Simulation summary

## IrNiSi in Pnma, (013) face, no spin
r²SCAN results
surface energy σ: 2.09 J m-2

## CuPt-ordered AlGaAs2, temperature: 300, mass of: As, mass: 121.8
Boltzmann equation in the hybrid HSE06, with As's mass set to 121.8 results
⟨κl⟩ (300 K, BTE, HSE06, one element assigned a different mass): 52.30 W/m-K
largest eigenvalue of the κl tensor at 300 K (Peierls–Boltzmann equation, HSE06, mass of one species rescaled): 54.16 W/m-K
smallest eigenvalue of κ_lat (HSE06, phonon BTE, T = 300 K, one element's mass altered): 48.58 W/m-K
HSE06 BTE anisotropy factor of κ_lat (max/min over directions) at T = 300 K with the mass of one atomic species changed: 1.11
HSE06-BTE mean phonon thermal conductivity κph at 300 K with no isotope disorder and the mass of one element substituted: 52.73 W/m-K
mean relative phonon linewidth at 300 K (BTE, HSE06, one element's mass changed): 0.31 %

## Zn5Cr in Cmmm
r²SCAN results
ρ: 7.39 g/cc
ΔE vs. competing phases: 53 meV per atom
energy of cohesion: 1.80 eV per atom
DOS at the Fermi level: 0.32 per eV per atom

## Sn3Te4 in Pm-3m
r²SCAN results
shear modulus μ: 12 GPa
Young's modulus of elasticity: 32 GPa

## Mg3Ba2F10 in C2/m, (100) face
r²SCAN results
surface energy σ: 0.67 J m-2

## L12 Zn3Mn in Pm-3m
r²SCAN results
bulk modulus: 95 GPa

## Sc9Al3O2 in P-3m1
r²SCAN results
ρ: 3.36 g/cc
ΔE vs. competing phases: 18 meV per atom
energy of cohesion: 4.95 eV per atom
DOS at the Fermi level: 0.62 per eV per atom

## VTaO5 in Pnma
r2SCAN+rVV10 results
ρ: 4.53 g/cc
ΔE vs. competing phases: -14 meV per atom
energy of cohesion: 6.76 eV per atom

## SrTiB2O6 in R-3, (10-14) face
r²SCAN results
surface energy σ: 0.72 J m-2

## Fe17Mn12 in I-43m, (100) face
r²SCAN results
surface energy σ: 1.98 J m-2

## Ga2TeSe2 in Cc, bands: hse06, direction: fastest, kelvin: 300, field: 100, length: 50
ensemble Monte Carlo (on r2SCAN's valleys corrected by HSE06) results
MC-simulated electron mobility μn along the applied field: 910 cm² V⁻¹ s⁻¹

## Ti8O13 in P-1
TASK results
calculated band gap: 0.00 eV

## lead borophosphate in P3_121
HSE results
calculated band gap: 6.06 eV

## K2SrCdP2 in Pmc21
TASK results
calculated energy difference ΔEg between the smallest direct and fundamental band gaps in TASK: 0.02 eV

## Ti2Zn3O7 in Cmc2_1, (110) face
r²SCAN results
surface energy σ: 1.05 J m-2

## Pd12Th3Dy in P4/mmm
r2SCAN, for the best-conducting or the mean polarisation results
first plasmon energy Ep (best-conducting or mean polarisation): 0.69 eV

## ZnMg2P2 in P3m1
TASK results
calculated energy difference ΔEg between the smallest direct and fundamental band gaps in TASK: 0.47 eV

## V5SiC2 in Immm
r²SCAN results
total magnetic moment per atom: 0.00 μB/atom

## Pd3YSe4 in Pm-3n
r²SCAN results
heat of formation: -0.90 eV per atom

## Zn2CdTe3 in Cc
AMSET without the carriers' screening of phonons (r2SCAN's bands fitted to HSE06's, with spin-orbit coupling) results
AMSET-predicted Seebeck coefficient α at 900 K for 10¹⁹ cm⁻³ electron doping: -180 uV/K
Fröhlich scattering rate for electrons in the pristine material at 900 K: 71.8 per ps
relative contribution of polar optical phonons to electron scattering in the pure crystal at 900 K: 92 %
electrical conductivity at an electron concentration of 10¹⁹ cm⁻³ and 900 K (AMSET): 191 S/cm

## lutetium oxyselenide in P-3m1
G₀W₀@r2SCAN (with r2SCAN's spin-orbit coupling added) results
calculated lowest direct energy gap at the G0W0 level including spin–orbit interaction: 3.57 eV
calculated ΔEg (direct minus fundamental, SOC-corrected G0W0): 0.09 eV

## TlNa2Cl3 in P-3m1
optB86b-vdW results
total magnetic moment per atom: 0.00 μB/atom

## Au3RhNb10Ta2 in Pmmm
r²SCAN results
intermediate-to-maximum principal plasma frequency ratio: 0.99
solar absorptance αs (flat surface): 32 %
visible light transmittance of a film 10 nm thick: 13 %
plasmonic quality factor −ε1/ε2 at 633 nm: 0.21
R(633 nm): 65 %
polarization contrast in reflectance at 633 nm: 2 points

## LiNbO3-type zinc metatitanate in R3c
r2SCAN+rVV10 results
shear modulus μ: 82 GPa
Young's modulus of elasticity: 216 GPa

## Mg3SeS2 in Cc
Boltzmann equation in r2SCAN results
κph anisotropy ratio (max/min, 300 K, r2SCAN-BTE): 1.22
smallest principal value of the lattice thermal conductivity tensor at 300 K from the Boltzmann transport equation with r²SCAN: 12.11 W/m-K
mean phonon Γ/ω at 300 K (r2SCAN BTE): 0.68 %
average κL (r2SCAN, 300 K): 13.43 W/m-K

## TlSn2Se3 in P-3m1
r2SCAN+rVV10 results
total magnetic moment per atom: 0.00 μB/atom

## Cu2HgSiTe2Se2 in C2
HSE results
aa component of the lattice thermal conductivity tensor at 300 K (phonon Boltzmann equation, DFT-HSE06): 1.51 W/m-K
κph,b (300 K, HSE06 BTE): 1.78 W/m-K
κL,c (300 K, BTE, HSE06): 1.71 W/m-K
phonon MFP at 50% of cumulative κL at 300 K from the HSE06 Boltzmann transport equation: 76.3 nm
mean lattice contribution to the thermal conductivity at 300 K with all elements monoisotopic (Boltzmann equation, HSE06): 1.63 W/m-K
fractional four-phonon scattering rate Γ4/Γ_tot of heat-carrying phonons at 300 K from the HSE06 Boltzmann transport equation (BTE): 18.9 %

## BaLi2GeTe4 in I-42m
r²SCAN results
volume per atom: 32.5 A^3/atom

## hexagonal gadolinium indate, (21-30) face
r²SCAN results
surface energy σ: 1.12 J m-2

## La2PtCu3 in Imm2
Meep, on r2SCAN results
WGP ER (λ = 193 nm): 13.1 dB
wire grid polarizer transmission (193 nm): 26 %

## GaZr6C4 in Cmcm
r²SCAN results
heat of formation: -0.92 eV per atom

## TaCu3Te3S in R3m
HSEsol results
electronic dielectric constant: 7.20
frequency of the softest optical mode at the Brillouin-zone center: 62 1/cm
ω_max(Γ) with LO–TO splitting: 422 1/cm